Computed values

When tetragonal MgSc₂SiN₄ in No. 121 (using the MgGa₂SiN₄ cell parameters) is calculated with SevenNet-0 (machine-learned potential), the bulk modulus B is 225 GPa.

When monoclinic La₂CoSiGe in No. 8 is calculated with vdW-DF-C09, the DOS near EF (about ±0.2 eV) is 0.834 states/eV per atom.